Simulation summary

formula & space group & case & method & remark & result \\
\hline
Pb₅SnSe₄Te₂ & Pm & - & rMS-RPBEl & doubtful: it includes the strain energy of another functional's geometry & energy of formation -0.28 eV per atom \\
FeCoPtNi & P2/m & -1% biaxial strain in the (100) plane & EAM (force field) & - & energy relative to the unstrained cell 2.587 meV/atom; mean in-plane stress, positive in tension -3.692 GPa \\
K2CaBr4 & I4/mmm & - & HSE06 & - & mean electron mass 0.40 electron masses \\
RuAsSe & P2₁/c & - & PBEsol & - & mean electron mass 1.58 electron masses \\
C₂₈H₃₀O₂S₂ & P1̄ & under 3 GPa & vdW-DF2 & - & mean electron mass 1.18 electron masses \\
GdScGa & I4/mmm & in the GdScSi lattice & PBEsol & - & density of states within about 0.2 eV of the Fermi level 1.019 states/eV per atom; spin polarisation near the Fermi level 17.65 %; largest spin moment on one atom 6.914 μB \\
VAu & P4/mmm & - & r2SCAN & not the ground state; doubtful & energy of formation 0.06 eV per atom \\
Ca₃SiO₅ & I4/mcm & - & mBJ & - & calculated band gap 5.73 eV \\